Simulation summary

formula; space group; system; functional; remark; electron effective mass m* [m₀]; experimental value
Ba3P4; Fdd2; on the lattice of Sr3P4; r²SCAN; -; 0.39; -
Al₂B₄N₃P₃; Amm2; -; PBE+D3(BJ); -; 0.50; -
SnSiO4; P2; -; PBEsol; -; 0.48; -
Li₂BiNbO₆; R3; -1.5% biaxial strain in the (0001) plane, other dimensions held; PBEsol; -; 0.77; -
Mg₂Cd₂ZnHgTe₆; C2; -0.5% biaxial strain in the (100) plane; r²SCAN; -; 0.12; -
ordered Ge₀.₃Si₀.₇; Imm2; +3% biaxial strain in the (001) plane, other dimensions held; GFN1-xTB (tight binding); -; 0.37; -
Sc2InGaO6; P-6m2; -; PBE; -; 0.38; -
PbCaHf₂O₆; P4/mmm; at 1.5 GPa; PBE; -; 0.62; -
SbTaCl₈; P2; -; PBE+D3(BJ); doubtful; 2.28; -
cubic barium stannate; -; -1.5% uniaxial strain along [001], other dimensions held; GLLB-SC; -; 0.22; BaSnO3 (Pm-3m): electron mass 0.4 m_e (film, 298 K, La-doped, epitaxial on (001) SrTiO3, from thermopower vs carrier density)
half-Heusler ScPdSb; F-43m; -; LDA; -; 0.84; -
GaB₂N₂P; Cm; -; PW91; -; 0.72; -
ordered Sc₀.₈In₀.₂N; R3̄m; +1.5% uniaxial strain along [11-20]; r²SCAN; doubtful; 0.43; -
14H-SiC; P3m1; +0.75% biaxial strain in the (10-10) plane; GFN1-xTB (tight binding); doubtful; 0.64; unstrained SiC (phase not stated): electron mass 0.6 m_e
Bi₂SeTe₂; -; freestanding sheet, +2% uniaxial strain in its plane, at right angles to a shortest lattice vector; r²SCAN; -; 0.12; -
CuBiBr₂I₂; P2/m; at 3 GPa; vdW-DF-C09; -; 0.38; -
ordered Cs₀.₅Na₀.₅I; P3̄m1; -; r²SCAN; -; 0.35; -
4H-zinc sulfide; -; -; r²SCAN; -; 0.20; ZnS (phase not stated): electron mass 0.28 m_e (at Γ)
In4Ga3AlN8; P3m1; -; r²SCAN; -; 0.09; -
Sr₃Hf₂SnO₉; P3̄m1; +1.6% biaxial strain in the (0001) plane; WC; -; 0.39; -
cubic CsPbCl3; Pm-3m; -; PBE; -; 0.28; -
Al5GaWO12; P1; -; PBEsol; doubtful; 3.08; -
In₂GaSe₃; C2/m; -; PBE+D3(BJ); -; 0.18; -
Zr₂HfO₆; P3̄m1; at 2.5 GPa; r²SCAN; -; 0.95; -
Mg3WO6; R-3; -; rSCAN; doubtful; 2.16; -
Ga₃TeSeS; -; freestanding sheet, +0.75% biaxial strain in its plane; LDA; -; 0.18; -
H₂CdGeO₄; Pm; -; PBE; -; 0.26; -
Li₈GeO₆; R3̄; -0.8% biaxial strain in the (0001) plane; PBEsol; -; 0.66; -
ordered Mg₀.₅Zn₀.₅Te; Cm; -; PBEsol; -; 0.13; -
InGaAl₄P₆; C222; -; PBEsol; doubtful; 0.36; -
InGaAl4Sb6; P3m1; -; GLLB-SC; -; 0.08; -
ordered Hf₀.₅Zr₀.₂₅Ti₀.₂₅Se₂; I4̄; -; r²SCAN; doubtful; 2.11; -